DFT results

OH-terminated amorphous SiO₂ (4.1 OH nm⁻²), reaction Mo(CO)6 → Mo(CO)5* + CO at a full inhibitor layer of HCOOH (bound by HCOOH + OH* → CHO2* + H2O; 4.1 per nm²), less one molecule per cell,, surface cell area 1.45 nm², p = 10 Pa
functional: transition-state theory on r²SCAN+rVV10
remark: not checked against measurements; one patch of a glass that a learned potential made; the slab has a lower form; with estimated vibrations
log₁₀ of the Arrhenius prefactor for the surface reaction starting from the adsorbed state, in s⁻¹, at 250 °C: 13.0
log10 of the rate constant from the adsorbed state in s⁻¹ at 250 °C: -4.8

β-Si₃N₄(0001) surface with OH and NH densities of 6.0 and 6.0 nm⁻², respectively, reaction N-H* + RuCp2 → N-Ru(C5H5)* + CpH (RuCp2 = bis(cyclopentadienyl)ruthenium), surface cell area 1.50 nm², p = 10 Pa
functional: transition-state theory on r²SCAN+rVV10
remark: this method missed its lab check on sticking probabilities; a higher saddle may lie on the way; a lower path may exist; a structure isn't fully relaxed; the slab has a lower form; with estimated vibrations
log₁₀ of the Arrhenius prefactor for the surface reaction starting from the adsorbed state, in s⁻¹, at 250 °C: 12.6
log10 of the rate constant from the adsorbed state in s⁻¹ at 250 °C: -14.1

bare Ru(0001), reaction Ru(dmbd)(CO)3 → Ru(dmbd)(CO)2* + CO* (Ru(dmbd)(CO)3 = tricarbonyl(2,3-dimethylbutadiene)ruthenium) at a full inhibitor layer of butylphosphonic acid (bound by BuPO3H2 → PC4H10O3* + ½ H2; 5.7 per nm²), less one molecule per cell,, 1.57 nm² cell, gas at 10 Pa
functional: transition-state theory on r²SCAN+rVV10
remark: not checked against measurements; from a constrained structure, not a true saddle; the reference layer relaxed to a lower form; the top may be a constrained point on the way into the layer; with estimated vibrations
log₁₀ of the Arrhenius prefactor for the surface reaction starting from the adsorbed state, in s⁻¹, at 250 °C: 12.1
log10 of the rate constant from the adsorbed state in s⁻¹ at 250 °C: -15.8

OH-terminated amorphous Al₂O₃ (7.2 OH nm⁻²), reaction C4H12NSi* + H2O → C4H13NOSi + H* at a full inhibitor layer of bis(dimethylamino)dimethylsilane (bound by SiMe2(NMe2)2 + H* → SiC4H12N* + C2H7N; 1.8 per nm²), surface cell area 1.11 nm², p = 10 Pa
functional: transition-state theory on r²SCAN+rVV10
remark: this method missed its lab check on layers' densities and losses; a higher saddle may lie on the way; one patch of a glass that a learned potential made; the slab has a lower form; with estimated vibrations
log₁₀ of the Arrhenius prefactor for the surface reaction starting from the adsorbed state, in s⁻¹, at 250 °C: 12.9
log10 of the rate constant from the adsorbed state in s⁻¹ at 250 °C: -5.6

clean W(110), reaction Mo(NtBu)2(NMe2)2 → Mo(NtBu)(NMe2)2* + NtBu* (Mo(NtBu)2(NMe2)2 = bis(tert-butylimido)bis(dimethylamido)molybdenum) at a full inhibitor layer of (dimethylamino)trimethylsilane (bound by SiMe3(NMe2) → SiC5H14N* + ½ H2; 2.0 per nm²), surface cell area 1.48 nm², p = 10 Pa
functional: transition-state theory on r²SCAN+rVV10
remark: not checked against measurements; from a constrained structure, not a true saddle; its electronic state is in doubt; the inhibitors move aside, over an unknown barrier; with estimated vibrations
log₁₀ of the Arrhenius prefactor for the surface reaction starting from the adsorbed state, in s⁻¹, at 250 °C: 9.2
log10 of the rate constant from the adsorbed state in s⁻¹ at 250 °C: -42.8

bare TiN(100) surface, reaction Ru(EtCp)(dmpd) → Ru(EtCp)* + dmpd* (Ru(EtCp)(dmpd) = (2,4-dimethylpentadienyl)(ethylcyclopentadienyl)ruthenium) at a full inhibitor layer of butanal (bound by butanal → C4H7O* + ½ H2; 5.6 per nm²), less one molecule per cell,, surface cell area 1.78 nm², p = 10 Pa
functional: transition-state theory on r²SCAN+rVV10
remark: not checked against measurements; from a constrained structure, not a true saddle; with estimated vibrations
log₁₀ of the Arrhenius prefactor for the surface reaction starting from the adsorbed state, in s⁻¹, at 250 °C: 13.6
log10 of the rate constant from the adsorbed state in s⁻¹ at 250 °C: -40.8

OH-terminated amorphous TiO₂ (4.1 OH nm⁻²), reaction O-H* + MoCl5 → O-MoCl4* + HCl at a full inhibitor layer of butylphosphonic acid (bound by BuPO3H2 + OH* → PC4H10O3* + H2O; 3.4 per nm²), surface cell area 1.46 nm², p = 10 Pa
functional: transition-state theory on r²SCAN+rVV10
remark: not checked against measurements; from a constrained structure, not a true saddle; one patch of a glass that a learned potential made; with estimated vibrations
log₁₀ of the Arrhenius prefactor for the surface reaction starting from the adsorbed state, in s⁻¹, at 400 °C: 11.2
log10 of the rate constant from the adsorbed state in s⁻¹ at 400 °C: -9.1

clean Cu(111), reaction [C5H7N2]* + Ru(tmm)(CO)3 → [C5H7N2]Ru(tmm)(CO)2* + CO (Ru(tmm)(CO)3 = tricarbonyl(trimethylenemethane)ruthenium) at a full inhibitor layer of 1,3-dimethylimidazol-2-ylidene (bound by IMe → C5H7N2* + ½ H2; 3.4 per nm²), surface cell area 1.48 nm², p = 10 Pa
functional: transition-state theory on r²SCAN+rVV10
remark: not checked against measurements; from a constrained structure, not a true saddle; with estimated vibrations
log₁₀ of the Arrhenius prefactor for the surface reaction starting from the adsorbed state, in s⁻¹, at 250 °C: 13.0
log10 of the rate constant from the adsorbed state in s⁻¹ at 250 °C: -25.1